Simulation summary

crystal & system & theory & d(Au–N_amine) [angstrom] & Au–O(water) bond distance [angstrom] \\
\hline
aqueous [Au(C2H8N2)(H2O)2]³⁺ & square planar, singlet, ligand bound by 2 amine N; ligand, in any protonation state: ethylenediamine & B3LYP-D4/C-PCM with no outer waters & 2.024 & 2.061 \\